{"formula": "C18H14O2S2", "sg": "P-1", "case": "under 4 GPa", "xc": "r2SCAN+D3(BJ)", "lowest optical-branch frequency at the BZ center (negative for an imaginary mode) [cm^-1]": 74.13}